First-principles data

| Crystal | Case | Theory | Length of the new Ti-O bond in the product [Å] |
|---|---|---|---|
| OH-covered bixbyite In2O3(111), bridging OH site density 3.4 per nm² | reaction O-H* + Ti(OiPr)4 → O-Ti(OiPr)3* + iPrOH (first ligand exchange), cell cross-section 1.78 nm² parallel to the surface | r2SCAN+rVV10 | 1.76 |